Simulation summary

We ran r2SCAN + spin-orbit coupling on p-type conduction in orthorhombic BiSF [Pnma] and found that its thermopower S with 1e+18 carriers/cm³ at 600 K is 769 μV/K, its thermopower S with 1e+19 carriers/cm³ at 600 K is 571 μV/K, its thermopower S with 1e+20 carriers/cm³ at 600 K is 373 μV/K and its thermopower S with 1e+21 carriers/cm³ at 600 K is 182 μV/K.
We ran r2SCAN + spin-orbit coupling on holes in Tl2PbCr2O8 [R-3m] and found that its thermopower S with 1e+18 carriers/cm³ at 600 K is 772 μV/K, its thermopower S with 1e+19 carriers/cm³ at 600 K is 574 μV/K, its thermopower S with 1e+20 carriers/cm³ at 600 K is 375 μV/K and its thermopower S with 1e+21 carriers/cm³ at 600 K is 176 μV/K.
When p-type conduction in monoclinic Na₄MgSi₂Se₆ [C2] is calculated with r2SCAN + spin-orbit coupling, the thermopower S with 1e+18 carriers/cm³ at 600 K is 735 μV/K, the thermopower S with 1e+19 carriers/cm³ at 600 K is 537 μV/K, the thermopower S with 1e+20 carriers/cm³ at 600 K is 340 μV/K and the thermopower S with 1e+21 carriers/cm³ at 600 K is 146 μV/K.
We ran HSE06 on electron transport in double perovskite Ba₂DyNbO₆ and found that its thermopower S with 1e+18 carriers/cm³ at 600 K is -729 μV/K, its thermopower S with 1e+19 carriers/cm³ at 600 K is -530 μV/K, its thermopower S with 1e+20 carriers/cm³ at 600 K is -333 μV/K and its thermopower S with 1e+21 carriers/cm³ at 600 K is -140 μV/K.
When electron transport in triclinic NaP₁₅ [P1̄] is calculated with HSE06 + spin-orbit coupling, the thermopower S with 1e+18 carriers/cm³ at 600 K is -644 μV/K, the thermopower S with 1e+19 carriers/cm³ at 600 K is -446 μV/K, the thermopower S with 1e+20 carriers/cm³ at 600 K is -252 μV/K and the thermopower S with 1e+21 carriers/cm³ at 600 K is -97 μV/K.
When electron transport in triclinic Ga₃AlO₆ [P1̄] is calculated with r2SCAN + spin-orbit coupling, the thermopower S with 1e+18 carriers/cm³ at 600 K is -431 μV/K, the thermopower S with 1e+19 carriers/cm³ at 600 K is -238 μV/K and the thermopower S with 1e+20 carriers/cm³ at 600 K is -84 μV/K.
When electron transport in hexagonal TmAgSn [P6₃mc] is calculated with HSE06, the thermopower S with 1e+18 carriers/cm³ at 600 K is -21 μV/K, the thermopower S with 1e+19 carriers/cm³ at 600 K is -21 μV/K, the thermopower S with 1e+20 carriers/cm³ at 600 K is -21 μV/K and the thermopower S with 1e+21 carriers/cm³ at 600 K is -21 μV/K.
We ran HSE06 + spin-orbit coupling on p-type conduction in rhombohedral GeP₂Se₆ [R3] and found that its thermopower S with 1e+18 carriers/cm³ at 600 K is 766 μV/K, its thermopower S with 1e+19 carriers/cm³ at 600 K is 568 μV/K, its thermopower S with 1e+20 carriers/cm³ at 600 K is 370 μV/K and its thermopower S with 1e+21 carriers/cm³ at 600 K is 182 μV/K.
We ran HSE06 + spin-orbit coupling on electron transport in trigonal Rb₂PdC₂ [P3̄m1] and found that its thermopower S with 1e+18 carriers/cm³ at 600 K is -604 μV/K, its thermopower S with 1e+19 carriers/cm³ at 600 K is -407 μV/K, its thermopower S with 1e+20 carriers/cm³ at 600 K is -216 μV/K and its thermopower S with 1e+21 carriers/cm³ at 600 K is -69 μV/K.
When p-type conduction in cubic Cs₂NaErF₆ [Fm3̄m] is calculated with r2SCAN + spin-orbit coupling (remark: The holes are so heavy that they may hop rather than move in bands, which the calculation assumes), the thermopower S with 1e+18 carriers/cm³ at 600 K is 920 μV/K, the thermopower S with 1e+19 carriers/cm³ at 600 K is 722 μV/K, the thermopower S with 1e+20 carriers/cm³ at 600 K is 523 μV/K and the thermopower S with 1e+21 carriers/cm³ at 600 K is 325 μV/K.
We ran r2SCAN + spin-orbit coupling on electrons in Cs4Sb2O5 [Cm] and found that its thermopower S with 1e+18 carriers/cm³ at 600 K is -710 μV/K, its thermopower S with 1e+19 carriers/cm³ at 600 K is -512 μV/K, its thermopower S with 1e+20 carriers/cm³ at 600 K is -318 μV/K and its thermopower S with 1e+21 carriers/cm³ at 600 K is -144 μV/K.
We ran r2SCAN + spin-orbit coupling on p-type conduction in triclinic AsTeSe₂ [P1] (remark: The undoped crystal's own electrons and holes change the coefficient by 10 μV/K or more up to 10¹⁸ per cm³ at 900 K, and the second set's often at heavier doping and lower temperature too. Those values hang on the gap, and on giving electrons and holes the same relaxation time. r2SCAN usually makes a gap too narrow. HSE06 gives these bands a gap of 1.35 eV) and found that its thermopower S with 1e+18 carriers/cm³ at 600 K is 618 μV/K, its thermopower S with 1e+19 carriers/cm³ at 600 K is 421 μV/K, its thermopower S with 1e+20 carriers/cm³ at 600 K is 230 μV/K and its thermopower S with 1e+21 carriers/cm³ at 600 K is 74 μV/K.
When holes in ZrCl [R-3m] is calculated with r2SCAN + spin-orbit coupling (remark: The undoped crystal's own electrons and holes change the coefficient by 10 μV/K or more up to 10²⁰ per cm³ at 300 K, up to 10²⁰ at 600 K and up to 10²¹ at 900 K, and the second set's often at heavier doping and lower temperature too. Those values, of which some even have their sign reversed, hang on the overlap, and on giving electrons and holes the same relaxation time. r2SCAN can close a real gap. HSE06 gives these bands no gap), the thermopower S with 1e+18 carriers/cm³ at 600 K is -44 μV/K, the thermopower S with 1e+19 carriers/cm³ at 600 K is -43 μV/K, the thermopower S with 1e+20 carriers/cm³ at 600 K is -37 μV/K and the thermopower S with 1e+21 carriers/cm³ at 600 K is 24 μV/K.
We ran HSE06 on electrons in La4Ga2O9 [P21/c] and found that its thermopower S with 1e+18 carriers/cm³ at 600 K is -500 μV/K, its thermopower S with 1e+19 carriers/cm³ at 600 K is -305 μV/K and its thermopower S with 1e+20 carriers/cm³ at 600 K is -132 μV/K.
We ran HSE06 + spin-orbit coupling on electrons in SnSiO3 [R-3] and found that its thermopower S with 1e+18 carriers/cm³ at 600 K is -691 μV/K, its thermopower S with 1e+19 carriers/cm³ at 600 K is -492 μV/K, its thermopower S with 1e+20 carriers/cm³ at 600 K is -294 μV/K and its thermopower S with 1e+21 carriers/cm³ at 600 K is -103 μV/K.
When p-type conduction in monoclinic Cu₃AsSeS₃ [Cm] is calculated with r2SCAN + spin-orbit coupling (remark: The undoped crystal's own electrons and holes change the coefficient by 10 μV/K or more up to 10²⁰ per cm³ at 300 K, up to 10²¹ at 600 K and up to 10²¹ at 900 K, and the second set's often at heavier doping and lower temperature too. Those values hang on the overlap, and on giving electrons and holes the same relaxation time. r2SCAN can close a real gap. HSE06 gives these bands a gap of 0.39 eV), the thermopower S with 1e+18 carriers/cm³ at 600 K is 45 μV/K, the thermopower S with 1e+19 carriers/cm³ at 600 K is 47 μV/K, the thermopower S with 1e+20 carriers/cm³ at 600 K is 65 μV/K and the thermopower S with 1e+21 carriers/cm³ at 600 K is 96 μV/K.
When electron transport in tetragonal NbV₃O₁₀ [P4̄m2] is calculated with r2SCAN + spin-orbit coupling, the thermopower S with 1e+18 carriers/cm³ at 600 K is -712 μV/K, the thermopower S with 1e+19 carriers/cm³ at 600 K is -514 μV/K, the thermopower S with 1e+20 carriers/cm³ at 600 K is -315 μV/K and the thermopower S with 1e+21 carriers/cm³ at 600 K is -123 μV/K.
We ran r2SCAN + spin-orbit coupling on electron transport in orthorhombic HgZnSe₂ [Pmn2₁] (remark: The undoped crystal's own electrons and holes change the coefficient by 10 μV/K or more up to 10¹⁸ per cm³ at 600 K and up to 10¹⁸ at 900 K, and the second set's often at heavier doping and lower temperature too. Those values hang on the gap, and on giving electrons and holes the same relaxation time. r2SCAN usually makes a gap too narrow. HSE06 gives these bands a gap of 0.82 eV) and found that its thermopower S with 1e+18 carriers/cm³ at 600 K is -210 μV/K and its thermopower S with 1e+19 carriers/cm³ at 600 K is -91 μV/K.
When p-type conduction in monoclinic Sr₅CaO₆ [C2/m] is calculated with HSE06 + spin-orbit coupling, the thermopower S with 1e+18 carriers/cm³ at 600 K is 808 μV/K, the thermopower S with 1e+19 carriers/cm³ at 600 K is 609 μV/K, the thermopower S with 1e+20 carriers/cm³ at 600 K is 413 μV/K and the thermopower S with 1e+21 carriers/cm³ at 600 K is 227 μV/K.
When electron transport in orthorhombic InSbS₃ [Pnma] is calculated with HSE06 + spin-orbit coupling, the thermopower S with 1e+18 carriers/cm³ at 600 K is -547 μV/K, the thermopower S with 1e+19 carriers/cm³ at 600 K is -350 μV/K, the thermopower S with 1e+20 carriers/cm³ at 600 K is -162 μV/K and the thermopower S with 1e+21 carriers/cm³ at 600 K is -47 μV/K.
When p-type conduction in orthorhombic perovskite BaPbO₃ is calculated with r2SCAN + spin-orbit coupling (remark: The undoped crystal's own electrons and holes change the coefficient by 10 μV/K or more up to 10¹⁸ per cm³ at 300 K, up to 10²⁰ at 600 K and up to 10²⁰ at 900 K, and the second set's often at heavier doping and lower temperature too. Those values, of which some even have their sign reversed, hang on the gap, and on giving electrons and holes the same relaxation time. r2SCAN usually makes a gap too narrow. HSE06 gives these bands a gap of 0.49 eV), the thermopower S with 1e+18 carriers/cm³ at 600 K is -26 μV/K, the thermopower S with 1e+19 carriers/cm³ at 600 K is 166 μV/K, the thermopower S with 1e+20 carriers/cm³ at 600 K is 334 μV/K and the thermopower S with 1e+21 carriers/cm³ at 600 K is 170 μV/K.
When p-type conduction in hexagonal BaPt [P6₃/mmc] is calculated with HSE06 + spin-orbit coupling, the thermopower S with 1e+18 carriers/cm³ at 600 K is -23 μV/K, the thermopower S with 1e+19 carriers/cm³ at 600 K is -22 μV/K, the thermopower S with 1e+20 carriers/cm³ at 600 K is -18 μV/K and the thermopower S with 1e+21 carriers/cm³ at 600 K is 36 μV/K.
When electron transport in tetragonal La₂MgO₄ [I4/mmm] is calculated with HSE06 + spin-orbit coupling, the thermopower S with 1e+18 carriers/cm³ at 600 K is -495 μV/K, the thermopower S with 1e+19 carriers/cm³ at 600 K is -299 μV/K and the thermopower S with 1e+20 carriers/cm³ at 600 K is -125 μV/K.
When electrons in BaCa6V4O17 [R-3m] is calculated with HSE06 + spin-orbit coupling (remark: The electrons are so heavy that they may hop rather than move in bands, which the calculation assumes), the thermopower S with 1e+18 carriers/cm³ at 600 K is -840 μV/K, the thermopower S with 1e+19 carriers/cm³ at 600 K is -642 μV/K, the thermopower S with 1e+20 carriers/cm³ at 600 K is -443 μV/K and the thermopower S with 1e+21 carriers/cm³ at 600 K is -241 μV/K.